Computed values

crystal & space group & case & method & remark & result \\
\hline
SnTi3 & Pm-3m, cubic & - & mTASK & - & DOS within ~0.4 eV of E_F 1.069 states/eV per atom \\
Ga4N2AsSb & P-4m2 & - & GGA-PBEsol & doubtful & DOS within ~0.4 eV of E_F 0.221 states/eV per atom \\
Pt3Rh & I4/mmm, tetragonal & Ir dopant on a Rh site (Ir_Rh), 1 in 8 & r²SCAN & - & lattice constant a 3.905 angstrom; c-axis lattice parameter 7.821 angstrom; average nearest-neighbor distance at the 12-coordinate dopant site 2.759 angstrom; volumetric strain based on volume per atom 0.088 % \\
In2O6TiZn & R3, rhombohedral & - & SG4 & - & calculated largest spacing between adjacent energy levels near the Fermi level 2.339 eV; calculated highest occupied to lowest unoccupied eigenvalue gap 2.339 eV \\